Q: What does DFT-r2SCAN give for a Ga atom (bonded to 5 O; 3.85 Å from the defect) at interstitial H (charge -1; as a hydroxyl; nearest metals Ga at 2.5 Å, Ga at 2.5 Å, Zn at 2.6 Å, Zn at 2.7 Å and Ga at 3.1 Å) in amorphous Ga-Zn-O with Ga:Zn = 2:1 (remark: not checked against measurements; a learned potential made the glass; metals trap two of the electrons, and in HSE06 such forms are almost never as stable as charge +1; includes a lasting rearrangement of the glass; without the cell's charged background, about 0.2 eV higher per unit of positive charge; with the core hole its sign may differ)?
A: The initial-state Ga 1s binding-energy shift (relative to its element's mean in the defect-free film) is -0.11 eV and the initial-state Ga 1s binding-energy shift (relative to the same atom without the defect) is 0.04 eV.

Q: What does r2SCAN+rVV10 with HSE06 band edges give for a fluorine-for-oxygen substitution (F_O) in α-stannous oxide (Δμi = 0 for all elements, relative to the elemental phases) (remark: an unsure finite-size correction; not checked against measurements)?
A: The formation energy with Fermi level in mid gap is -0.32 eV and the most stable charge with Fermi level in mid gap is 1 e.

Q: What does scalar-relativistic r2SCAN give for the Al + Cr system (two neutral atoms in free space) (collision treated classically, repulsive wall only, lowest state found, as a function of relative translational energy) (remark: not checked against measurements)?
A: The momentum-transfer cross section (at 100 eV) is 3.04 Å², the momentum-transfer cross section (at 300 eV) is 1.74 Å², the momentum-transfer cross section (at 1000 eV) is 0.782 Å² and the momentum-transfer cross section (at 3000 eV) is 0.353 Å².

Task: estimate the scalar-relativistic r2SCAN result for the B + Lu system (two neutral atoms in free space) (spin treatment: unrestricted, state: lowest found).
Answer: expectation value of S² (0.45 Å apart) 0.00, expectation value of S² (0.5 Å apart) 0.00, expectation value of S² (0.6 Å apart) 0.00, expectation value of S² (0.7 Å apart) 0.00, expectation value of S² (0.8 Å apart) 0.00 and expectation value of S² (0.9 Å apart) 0.00

Q: What does r2SCAN-D4//ωB97X-D3(BJ) give for the product complex of the gas-phase ligand exchange Pt(MeCp)(CH3)3 + AlH(CH3)2 → PtH(MeCp)(CH3)2 + Al(CH3)3 (spin-zero state) (remark: not checked against measurements)?
A: The enthalpy at 298 K relative to the separated reactants is -102.2 kJ/mol.

Task: estimate the DFT-r2SCAN result for hydrogen interstitial (H_i) in a-In-Ga-Zn-O with In:Ga:Zn = 2:1:1 (charge state q = -1, hydroxyl with r(O–Zn) = 1.94, 2.10 Å, r(O–In) = 2.21 Å and r(H···O) = 1.36 Å to the next O) (remark: a learned potential made the glass; this method's wavenumbers just missed their lab check).
Answer: harmonic O-H stretch wavenumber 2016 cm-1, O-H bond length 1.060 Å and Bader charge of H 0.62 e

Q: What does transition-state theory on r2SCAN-D4//PBE0-D3(BJ) give for the gas-phase reaction Si(nPr)Cl3 + HF → Si(nPr)FCl2 + HCl (remark: not checked against measurements; the barrier from the reactants' complex may be much higher)?
A: The log10 of the rate per molecule in s⁻¹ under 100 Pa of the co-reactant (200 °C) is -8.8, the log10 of the rate per molecule in s⁻¹ under 100 Pa of the co-reactant (300 °C) is -6.9 and the log10 of the rate per molecule in s⁻¹ under 100 Pa of the co-reactant (400 °C) is -5.5.

Q: What does LC-ωPBE-D3(BJ)/SMD//B3LYP-D4 give for the cleavage of the Si-N bond in Si(NH2)2F-NHSiH3 (Si3N4 cluster model) by aqueous HF in the presence of HCl (with 3 extra water molecules treated explicitly, 1 mol L⁻¹ preassembled etchant, via an associative pathway) (remark: this method missed its lab check; the change with temperature is unreliable; probably overstates the barrier, as another protonated group would leave first; ωB97M-V's Si-N barriers are far below those from measured etch rates)?
A: The log10 of the Eyring rate per bond in s⁻¹ (80 °C, 1 mol/L of preassociated etchant) is 7.2.

Task: estimate the harmonic transition-state theory on optB88-vdW//rev-vdW-DF2 result for *WHCl5 + *H → *WCl5 + *H2 on W(110) (remark: the same calculation in rev-vdW-DF2 missed its lab check on barriers; a pose with a barely broken bond is lower; only an estimate, as no saddle converged).
Answer: log10 of the forward rate constant in s⁻¹ (200 °C, per site at unit coverages) -5.1, log10 of the forward rate constant in s⁻¹ (300 °C, per site at unit coverages) -2.1 and log10 of the forward rate constant in s⁻¹ (400 °C, per site at unit coverages) 0.1

Q: What does PBEsol ΔSCF on r2SCAN geometries give for Al on Ga's site next to Zn on Ga's site in InGaZnO4 (space group P2/m) (Ga and Zn ordered in rows, charge -1, atom: Zn with 5 O at 1.98 to 2.37 Å, part of the defect) (remark: such values missed their lab check, which had only other elements)?
A: The core-level Zn 2p binding-energy shift (relative to the perfect crystal) is -0.50 eV.

Task: estimate the r2SCAN+rVV10 result for t-phase Hf0.75Zr0.25O2 (space group P42/nmc) (zero external stress, random alloy modelled by one Hf24Zr8O64 SQS).
Answer: effective coordination number of Hf 6.6, mean bond length of Hf 2.140 Å, effective coordination number of Zr 6.7, mean bond length of Zr 2.152 Å, effective coordination number of O 3.3 and mean bond length of O 2.143 Å

Q: What does transition-state theory on optB88-vdW//r2SCAN+rVV10 give for the reaction Ru(tmm)(CO)3 → Ru(tmm)(CO)2* + CO (Ru(tmm)(CO)3 = tricarbonyl(trimethylenemethane)ruthenium) at a full inhibitor layer of HCOOH (bound by HCOOH + OH* → CHO2* + H2O; 4.1 per nm²), less one molecule per cell, on amorphous SiO2 with 4.1 OH per nm² (1.45 nm² cell, gas at 10 Pa) (remark: not checked against measurements; one patch of a glass that a learned potential made; the slab has a lower form; with estimated vibrations)?
A: The log10 of the net rate per site in s⁻¹, ignoring competing reactions (150 °C) is -15.2, the log10 of the net rate per site in s⁻¹, ignoring competing reactions (250 °C) is -12.6 and the log10 of the net rate per site in s⁻¹, ignoring competing reactions (350 °C) is -10.8.

Q: What does PBEsol ΔSCF on r2SCAN+rVV10 geometries give for an N atom (in C6H18N3Sn; bonded to 2 C and Sn) of reacted Sn(NMe2)4 (split into C6H18N3Sn (on Co and Si) and C2H6N (on Si)) on bare CoSi2(111) slab whose topmost trilayer is Si–Co–Si (surface concentration Γ = 0.91 nm⁻²) (remark: its lab check passed, but had no case like this; other products may be lower; the hole is probably overscreened in this small cell)?
A: The core-level N 1s binding energy (from the Fermi level, calibrated to one measured line) is 398.38 eV.

Task: estimate the DFT-r2SCAN result for ZrO2:Bi (Pca2₁, 6.25% cation-site substitution, 1.56% of O sites vacant for charge balance) (mechanically free, single Zr30Bi2O63 SQS, monodomain, long axis as 1, polarization as 3, sign of P taken from the fluorite reference) (remark: not checked against measurements).
Answer: piezoelectric constant d33 -1.5 pm/V, piezoelectric constant d31 -4.8 pm/V, piezoelectric constant d32 -3.3 pm/V, piezoelectric constant d15 -5.0 pm/V, piezoelectric constant d24 8.4 pm/V and piezoelectric constant d33,f of a clamped film (along c) -3.84 pm/V

Task: estimate the r2SCAN+rVV10 result for an unsupported (01-12) slab of corundum-type α-Ga2O3 (space group R-3c) containing 8 cation layers (reference cell for hkl: 5.0 × 5.0 × 13.4 Å, adsorbate loading per face: 1 H2O per 27 Å²) (remark: the same calculation in HSE06 missed its lab check; sensitive to the arrangement of H; the k-mesh can miss a band edge).
Answer: ionisation energy (from the bulk band edge, mean of both faces) 7.07 eV

Task: estimate the DFT-r2SCAN result for Ru1 Sb1 (space group Pnma) (remark: not checked against measurements).
Answer: Fermi surface area summed over both spins 24.9 Å⁻², mean Fermi velocity 3.65 ×10⁵ m/s and density of states at the Fermi level 0.995 states/(eV atom)